First-principles data

| Formula | Space group | Case | Functional | Remark | Result |
|---|---|---|---|---|---|
| SnGe5N8 | Pm | -2.4% biaxial strain in the (001) plane | DFT-r2SCAN | - | strain-induced change in total energy 15.01 meV atom⁻¹; mean in-plane stress (negative in compression) -7.449 GPa |
| Cs2AgSbI6 | P4/mmm, no. 123 | +2.4% biaxial strain in the (100) plane | DFT-PBEsol | doubtful | strain-induced change in total energy 5.407 meV atom⁻¹ |
| I2O5 | P21/c, no. 14 | -1.5% biaxial strain in the (010) plane | MACE-MPA-0 (machine-learned potential) | - | strain-induced change in total energy 1.179 meV atom⁻¹; mean in-plane stress (negative in compression) -0.770 GPa |
| MgZn2HgSe4 | Pmm2 | +1% biaxial strain in the (001) plane, other dimensions held | MACE-MPA-0 (machine-learned potential) | - | strain-induced change in total energy 1.630 meV atom⁻¹; mean in-plane stress (negative in compression) 0.973 GPa |
| bct Sn | I4/mmm | -3.6% uniaxial strain along [100] | DFT-PBEsol | doubtful | strain-induced change in total energy 3.691 meV atom⁻¹ |
| Li2InSb | P4/mmm | +1.6% biaxial strain in the (001) plane | SCAN | doubtful: the k-mesh, or the interpolation on it, may be too coarse | strain-induced change in total energy 1.109 meV atom⁻¹; mean in-plane stress (negative in compression) 0.879 GPa |
| ordered InAl0.5Ga0.5O3 | Cm, no. 8 | +1.5% biaxial strain in the (001) plane | MACE-MPA-0 (machine-learned potential) | - | strain-induced change in total energy 4.486 meV atom⁻¹; mean in-plane stress (negative in compression) 3.738 GPa |
| rhombohedral Sb | R-3m | +1.2% uniaxial strain along [0001] | DFT-PBE | - | strain-induced change in total energy 0.226 meV atom⁻¹; uniaxial stress σ (positive in tension) 0.326 GPa |
| A-type Y2O3 | P-3m1 | +3% biaxial strain in the (11-20) plane, other dimensions held | DFT-PBEsol | - | strain-induced change in total energy 21.67 meV atom⁻¹; mean in-plane stress (negative in compression) 8.470 GPa |
| antifluorite K2O | - | -0.8% uniaxial strain along [111] | DFT (LDA) | - | strain-induced change in total energy 0.118 meV atom⁻¹; uniaxial stress σ (positive in tension) -0.237 GPa |
| ordered Hg0.5Zn0.5Se | P3m1, no. 156 | +1.5% shear strain between [11-20] and [1-100] | MACE-MPA-0+D3(BJ) (machine-learned potential) | - | strain-induced change in total energy 0.231 meV atom⁻¹; shear component of the stress tensor 0.192 GPa |
| IrCoGeSi | P21, no. 4 | +1.5% biaxial strain in the (001) plane | DFT-PBE | - | strain-induced change in total energy 4.155 meV atom⁻¹; mean in-plane stress (negative in compression) 3.407 GPa |
| In2Ga3AlN6 | Pm, no. 6 | -1.5% biaxial strain in the (001) plane | PET-OMat-S (machine-learned potential) | - | strain-induced change in total energy 5.896 meV atom⁻¹; mean in-plane stress (negative in compression) -5.069 GPa |
| GeS | R3m, no. 160 | -0.75% biaxial strain in the (0001) plane | PET-OMat-S (machine-learned potential) | doubtful: it relaxed to a cell whose proportions differ from the given one's by over 8% | strain-induced change in total energy 0.294 meV atom⁻¹; mean in-plane stress (negative in compression) -0.361 GPa |
| monoclinic MoTe2 | - | +4.5% biaxial strain in the (001) plane, other dimensions held | PBE+D3(BJ) | doubtful | strain-induced change in total energy 51.17 meV atom⁻¹ |
| IrRh2Sn | I4/mmm, no. 139 | +1.2% uniaxial strain along [001] | MACE-MPA-0 (machine-learned potential) | - | strain-induced change in total energy 1.270 meV atom⁻¹; uniaxial stress σ (positive in tension) 2.235 GPa |